A15 Ti3Ir (Pm-3n), Ni substitutional on Ir, 1 in 8 by GGA-PBEsol (remark: doubtful: it includes the strain energy of another functional's geometry) => substitutional energy 1.6 eV
ordered Mg0.75Cd0.25(111) (Pm-3m), 10.2 Å film by GGA-PBEsol => workfunction 4.0 eV
Ge(111), 13.1 Å film, hydrogen-capped by GGA-PBE => conduction band minimum below the vacuum level 3.8 eV
IrCo6 (C2/m), (100) surface, 4.1 Å film by GGA-PBEsol => surface formation energy 2.6 J/m^2
Al3P2As(11-20) (P3m1), 9.9 Å film by RPBE+D3 => conduction band minimum below the vacuum level 4.5 eV
TiTaNbC3 (P-3m1), Sc substitutional on Ta (site 2 of 2), 16.7% Sc by GGA-PBEsol => DOS within ~0.4 eV of EF 0.295 states/eV per atom
Ti4N4Cl3Br (Fmm2), 2D sheet, 2 layers by LDA (remark: doubtful) => conduction band minimum below the vacuum level 6.4 eV
calcite CaCO3 (R-3c), Al substituting for C, 25% Al by PW91 => net magnetic moment of the simulation cell (spin only) 1.002 μB, highest spin magnetic moment among all atomic sites 0.264 μB
CaPbTe2, (11-20) film, about 9 Å thick ({110} on the underlying cubic axes), with S for the outermost Te by GGA-PBEsol => ionization potential (IP) 4.6 eV
HfTaSi(110) (Fmmm), 4.5 Å film by MACE-MPA-0 (machine-learned potential) => surface formation energy 2.0 J/m^2
TiNiSi4 (P4/mmm) by r²SCAN => DOS within ~0.4 eV of EF 0.303 states/eV per atom
pyrite PtP2(001), 11.4 Å film by GGA-PBEsol => calculated minimum direct energy gap 0.231 eV
SnSiO4 (C2221), (110) surface, 10.2 Å film by MACE-MPA-0 (machine-learned potential) => surface formation energy 0.5 J/m^2
Si5C3Ge2 (Cm), neutral Ge antisite on the Si site (site 1 of 5), 30-atom cell by r²SCAN => average displacement of first-nearest-neighbor atoms away from the defect site 0.082 Å, maximum host-atom displacement Δr_max 0.083 Å
GeSiCSn (P3m1), (11-20) surface, 5.6 Å film by rev-vdW-DF2 => workfunction 4.8 eV
Hf3TaNb2N6 (P3m1), S substitutional on N (site 1 of 6), 16.7% S by LDA => DOS within ~0.4 eV of EF 0.323 states/eV per atom